ordered RbZnAs0.5P0.5 (P-6m2), Ba at the Rb position (Ba_{Rb}) by HSE => trap level Et − Ev (+/0) 1.16 eV, trap depth Ec − Et (+/0) 0.02 eV
AlTaO4 (C2/m), Si at the Al position (Si_{Al}) by r2SCAN with HSE06 band edges (remark: further charges may be stable) => trap level Et − Ev (+/0) 4.97 eV, trap depth Ec − Et (+/0) 0.77 eV
Mg6SeS5 (C2/m), Se-site vacancy (V_{Se}) by HSE => trap level Et − Ev (2+/+) 2.17 eV, trap depth Ec − Et (2+/+) 1.36 eV, trap level Et − Ev (+/0) 2.48 eV, trap depth Ec − Et (+/0) 1.06 eV
Sc3In3ZrSe8 (R-3m), Nb at the Zr position (Nb_{Zr}) by r2SCAN+rVV10 with HSE06 band edges (remark: further charges may be stable) => trap level Et − Ev (-/2-) 0.20 eV, trap depth Ec − Et (-/2-) 0.10 eV
Ag10Si4O13 (P-1), As at the Si position (As_{Si}), lattice site 2i, frac. coords [0.07, 0.97, 0.25] by r2SCAN with HSE06 band edges => trap level Et − Ev (+/0) 1.58 eV, trap depth Ec − Et (+/0) 0.05 eV
anatase TiO2, W interstitial (W_{i}) by HSE => trap level Et − Ev (3+/2+) 3.28 eV, trap depth Ec − Et (3+/2+) 0.39 eV
ZrSnS3 (Pnma), H interstitial (H_{i}) by HSE => trap level Et − Ev (+/-) 1.29 eV, trap depth Ec − Et (+/-) 0.23 eV
NaGaO2 (Pna21), Si on Ga's site by HSE => trap level Et − Ev (+/0) 4.53 eV, trap depth Ec − Et (+/0) 0.13 eV
rock salt PbSe, Tl at the Pb position (Tl_{Pb}) by DD-RSH-CAM => trap level Et − Ev (0/-) 0.00 eV, trap depth Ec − Et (0/-) 0.53 eV
Al2Ge2O7 (C2/c), Mg at the Al position (Mg_{Al}) by DD-RSH-CAM => trap level Et − Ev (3+/2+) 2.14 eV, trap depth Ec − Et (3+/2+) 5.80 eV, trap level Et − Ev (0/-) 3.17 eV, trap depth Ec − Et (0/-) 4.77 eV
low quartz (SiO2), N–Cu defect pair (N_{O}–Cu_{i}) by r²SCAN (remark: the host may rearrange around N_O–Cu_i(-2)) => trap level Et − Ev (0/2-) 5.89 eV
YPS4 (I41/acd), S self-interstitial (S_{i}) by HSE => trap level Et − Ev (2+/0) 0.89 eV, trap depth Ec − Et (2+/0) 2.32 eV, trap level Et − Ev (0/2-) 2.54 eV, trap depth Ec − Et (0/2-) 0.67 eV
orthorhombic Ba2SiO4, Ba self-interstitial (Ba_{i}) by r2SCAN with HSE06 band edges (remark: further charges may be stable) => trap level Et − Ev (+/0) 5.29 eV, trap depth Ec − Et (+/0) 1.13 eV
3C-SiC, Na at the Si position (Na_{Si}) by DD-RSH-CAM (remark: further charges may be stable) => trap level Et − Ev (0/-) 1.91 eV, trap depth Ec − Et (0/-) 0.54 eV, trap level Et − Ev (-/2-) 2.19 eV, trap depth Ec − Et (-/2-) 0.26 eV
As2Te2Se (R-3m), Se vacancy by DD-RSH-CAM (remark: further charges may be stable) => trap level Et − Ev (2+/0) 0.54 eV, trap depth Ec − Et (2+/0) 0.11 eV
cubic Y2O3 (Ia-3), Ca–F defect pair (Ca_{Y}–F_{O}) by PBE0 => trap level Et − Ev (+/0) 0.74 eV